Calculated properties

Compound	Symmetry	System	Functional	Result
Ru<sub>3</sub>PtAl<sub>4</sub>	No. 166	-	PET-MAD-S 1.6 (machine-learned potential)	V/N 13 Å³/atom
PtAl<sub>4</sub>Ge	-	film with its surfaces parallel to the (101) planes, around 14 Å in thickness, indices relative to the ordered structure's axes, outermost Al exchanged for Tl	HSE06 hybrid DFT	near-Fermi-level density of states (DOS, window half-width ≈ 0.2 eV) 0.175 states/eV per atom